First-principles data

When monoclinic tungsten trioxide (P2₁/c) (-0.8% uniaxial strain parallel to [001]) is calculated with PBE (remark: doubtful: the cells may differ in a second way, such as a distortion that only some of them made, so their differences needn't come from the stated change), the electron band mass is 0.45 m0. Experiment gives unstrained WO3 (P21/c) an electron mass of 0.9 m_e (298 K, approximate value).

We ran PBE on an atomically thin sheet of GeSb₂SeTe₃ (uniaxial ε = -1% along the shortest lattice translation) and found that its electron band mass is 0.11 m0.

When monoclinic LiBi₂NbO₆ (Pm) ((010) biaxial strain, ε = +1%) is calculated with PBEsol (remark: doubtful), the electron band mass is 0.89 m0.

We ran r2SCAN on orthorhombic BaSrHf₂O₆ (Imm2) (shear strain of +3.38% between the [100] and [010] directions) and found that its electron band mass is 0.56 m0.

When AgBiO2 (C2/m) is calculated with AM05, the electron band mass is 0.37 m0.

We ran PBE on rhombohedral HfTiO₄ (hafnium titanate) (R3̄m) and found that its electron band mass is 1.06 m0.

We ran r2SCAN on triclinic Zn₄Sn₂SiGeN₈ (P1) ((001) biaxial strain, ε = -1%) and found that its electron band mass is 0.17 m0.

When rhombohedral Zn₅S₄Se (R3m) is calculated with PBE+D3(BJ), the electron band mass is 0.16 m0.